ZrTiGe2Si2 (C2), (100) surface plane, 6.6 Å thick film / PBE (remark: doubtful: it includes the strain energy of another functional's geometry) / γ_surf: 1.49 J/m²
GeSi2N4 (P2_1/m), (010) surface plane, 6.0 Å thick film / MACE-MPA-0 (machine-learned potential) / γ_surf: 2.20 J/m²
In2CS (R3m), (11-20) surface, 9.6 Å film / r2SCAN / γ_surf: 0.89 J/m²
zinc-blende InN, (110) surface plane, 8.9 Å thick film / PBE+D4 (remark: doubtful: it includes the strain energy of another functional's geometry) / γ_surf: 1.57 J/m²
In2Ga2AlAs5 (R3m), (11-20) surface plane, 6.2 Å thick film / AM05 (remark: doubtful: it includes the strain energy of another functional's geometry) / γ_surf: 0.60 J/m²
Mo, (110) surface plane, 4.5 Å thick film / PBEsol (remark: doubtful: it includes the strain energy of another functional's geometry) / γ_surf: 3.02 J/m²; vs lab value: Mo (bcc, Im-3m): mean surface energy 2.2 J/m²
Cs2IrCl6 (Fm-3m), (111) surface plane, 17.5 Å thick film / PET-OMat-S (machine-learned potential) / γ_surf: 0.05 J/m²
GaInO3 (R3c), (11-20) surface plane, 10.5 Å thick film / r2SCAN / γ_surf: 1.42 J/m²
CaFe2PAs (I4mm), (100) surface plane, 5.9 Å thick film / PBE (remark: doubtful) / γ_surf: 1.63 J/m²
Heusler TiCo2Sn (Fm-3m), (110) surface plane, 8.5 Å thick film / MACE-MPA-0 (machine-learned potential) / γ_surf: 1.59 J/m²
PbCdS2 (R-3m), (10-10) surface plane, 6.9 Å thick film / PBEsol / γ_surf: 0.52 J/m²
AgSe (F-43m), (110) surface, 14.8 Å film / revPBE+D3(BJ) (remark: doubtful: it includes the strain energy of another functional's geometry) / γ_surf: 0.58 J/m²